Compound; Space group; System; Theory; Remark; Result
cubic AuHf4S8; F-43m; (001) surface, 10.4 Å film; r2SCAN meta-GGA; -; work function 4.60 eV
monoclinic ZrCu2Na2S4; C2/m; (010) surface, 3.7 Å film; HSE12s; -; calculated band gap 3.33 eV
ScRhAs; P-62m; (10-10) surface, 22.7 Å film; r2SCAN+SOC; -; density of states within about 0.2 eV of the Fermi level 0.658 states/eV per atom
tetragonal AlFe2Ta; P4/mmm; point defect Ta_Al^{×}, 32-atom cell; r2SCAN meta-GGA; doubtful: the moment doesn't fit the electron count, so bands are partly filled on this k-mesh; "net spin moment of the cell 1.562 μB; largest spin moment on one atom 0.226 μB"
monoclinic Sb4S2SeTe3; Cm; free-standing 2D crystal, 2 layers; HSE06+D3(BJ); doubtful; electron affinity 5.79 eV
tetragonal Fe2YGe2; I4/mmm; point defect Ru_Fe, 1 in 10; GGA-PBEsol; doubtful; "density of states within about 0.4 eV of the Fermi level 0.923 states/eV per atom; spin polarisation near the Fermi level -29.61 %; net spin moment of the cell 4.244 μB; largest spin moment on one atom 0.836 μB"
Bi5SbS3Te6; Cm; sheet, 1 layer; rVV10; doubtful; electron affinity 4.67 eV
CaAuF4; I4/mcm; neutral F vacancy, 24-atom cell, from the pure elements; r2SCAN+D3(BJ)-ATM+SOC; -; formation energy 2.57 eV
α-Cu4Ti; -; point defect Mg_Ti, 1 in 6; r2SCAN+SOC; doubtful: it includes the strain energy of another functional's geometry; substitution energy 0.03 eV
AlB2-type VB2; -; point defect Mo_V, 1 in 8; DFT-LDA; -; substitution energy 1.46 eV
tetragonal AlCu2CaS4; I-42m; point defect V_Al^{×}, 32-atom cell; r2SCAN meta-GGA; -; density of states within about 0.4 eV of the Fermi level 0.464 states/eV per atom
rhombohedral GaZnCu2Y4; R-3m; -; MS1; -; density of states within about 0.4 eV of the Fermi level 0.740 states/eV per atom